Simulation summary

Task: estimate the r2SCAN+rVV10 result for the AsH3 adsorption complex on clean Pt(111) (coverage 0.94 per nm², reacted: split into As (on Pt) and 3 × H (on Pt), 3 As-H bonds opened) (remark: this method missed its lab check; other products may be lower).
Answer: reactive adsorption energy from the gas (negative if exothermic) -4.17 eV

Task: estimate the rev-vdW-DF2 result for SiBr4 adsorbed on Si-terminated tetragonal WSi2(112) (remark: this method missed its lab check on binding energies).
Answer: harmonic free energy of adsorption at 10 Pa (200 °C) 0.75 eV, harmonic free energy of adsorption at 10 Pa (300 °C) 1.00 eV and harmonic free energy of adsorption at 10 Pa (400 °C) 1.25 eV

Task: estimate the HSE06 on r2SCAN geometries (VASP) result for Ca on Ga's site at the antiphase boundary on (110) in GaAs (F-43m) (after sliding sideways from the ideal structure, charge -1, relative to its site in the bulk) (remark: not checked against measurements; the reference site may not be converged).
Answer: site energy (0.9 Å from the fault's middle, beside 1 Ga and 3 As) 0.920 eV and site energy (3.0 Å from the fault's middle, beside 4 As) -0.235 eV

Task: estimate the PBEsol on r2SCAN geometries result for Si substituting for Ta in amorphous Ta50C25N25 (sample mean, one value per site) (remark: not checked against measurements; a learned potential made the glass; some hops don't start from their lowest state; sites were chosen for an easy hop of the host's atom).
Answer: barrier to hop into a neighbouring Ta vacancy 0.13 eV